Computed values

## NH3 on a-HfO2 with 6.7 F per nm², molecular adsorbate, areal density 0.84 nm⁻²
r2SCAN+rVV10 results
remark: one small patch, and a learned potential made the glass; the surface is metastable, as it has a lower form; a bond of the surface opens
deformation energy of the surface: 0.26 eV
adsorbate contribution to the deformation energy: 0.01 eV
interaction energy of adsorbate and substrate frozen in their adsorbed geometries: -1.90 eV
Ec^nl contribution to E_ads: -0.12 eV
ΔE_ZPE on adsorption: 0.13 eV
largest harmonic wavenumber of the adsorbed species: 3571 cm⁻¹

## In-Ga-O in the amorphous phase (In:Ga at. ratio 1:2), In atom (with a share of the trapped electrons; neighbours O at 2.13, 2.23, 2.32 and 2.64 Å; nearest metal In at 2.88 Å; 2.04 Å from the defect) at an O vacancy holding one H (charge -1; as H on metal; the missing O was bonded to 4 In; nearest metals In at 2.0 Å, In at 2.1 Å, In at 2.2 Å, In at 2.8 Å and Ga at 3.3 Å)
LAK ΔSCF on r2SCAN geometries results
remark: not checked against measurements; a learned potential made the glass; metals trap two of the electrons, and in HSE06 such forms are almost never as stable as charge +1; without the cell's charged background, about 0.2 eV higher per unit of positive charge
ΔBE(In 3d) relative to the In mean in the defect-free film: -0.02 eV

## C interstitial at the asymmetric Σ75 (3 -4 0)/(2 -11 10) grain boundary in fcc Ir (misorientation 52.2°), site ranked 2 of 160 by stability with a machine-learned interatomic potential (1 = most stable), 0.9 solute atoms/nm²
r2SCAN + Landauer transport results
remark: this method missed its lab check on pure metals' clean boundaries
ΔγGB (specific resistance change from the clean GB): 0.018 fΩ m²
area-specific resistance: 0.605 fΩ m²
mean reflection coefficient for electrons arriving from the (3 -4 0) grain: 55.4 %
mean reflection coefficient for electrons arriving from the (2 -11 10) grain: 54.7 %
Landauer conductance per unit cross-sectional area: 0.9101 ×10¹⁵ S/m²

## clean W(110), inhibitor layer of 1,3-diisopropylimidazol-2-ylidene (bound by IiPr → C9H15N2* + ½ H2), cell footprint 1.48 nm²
rev-vdW-DF2//r2SCAN+rVV10 results
remark: r2SCAN+rVV10 missed its lab check on layers' densities and losses
reaction energy per added molecule from 0 to 0.7 per nm²: -3.42 eV
reaction energy per added molecule from 0.7 to 1.3 per nm²: -3.25 eV
reaction energy per added molecule from 1.3 to 2 per nm²: -1.37 eV

## amorphous In-Ga-Zn oxide (In:Ga:Zn = 2:2:1), O atom (bonded to 2 In and 1 Ga at 1.84 to 2.15 Å), defect-free, quenched sample 4
r2SCAN meta-GGA results
remark: such values missed their lab check; a learned potential made the glass
C_Q(¹⁷O): 4.81 MHz
asymmetry parameter of the nuclear quadrupole interaction: 0.32

## nickel monosilicide (NiSi) [Pnma], indium diffusing by the vacancy mechanism, substitutional on the Si site, paired with a Si vacancy, b < a < c setting, chemical potentials limited by the elemental phases or spontaneous vacancy formation, competing compounds neglected
PBEsol on r2SCAN geometries results
remark: the same calculation in r2SCAN missed its lab check; an upper bound; diffusion in real samples may be far faster
activation energy of diffusion with equilibrium vacancies, Ni-rich: 2.30 eV
activation energy of diffusion with equilibrium vacancies, Si-rich: 3.48 eV

## β-Si3N4(0001) with 6.0 NH2 and 6.0 NH per nm², Cl atom (bonded to Si; accepting an H bond from N; one of 2 alike) of intact adsorbed SiCl4, coverage 0.67 per nm²
HSE06 ΔSCF on r2SCAN+rVV10 geometries results
remark: not checked against measurements
EB(Cl 2p3/2) − EB(Cl 2p3/2, Cl bonded to Si in SiCl4 gas): -4.09 eV

## amorphous indium-aluminum-zinc oxide with a cation ratio of In:Al:Zn = 3:1:2
DD-PBE0 results
remark: a learned potential made the glass; not checked against measurements
optical dielectric constant: 3.65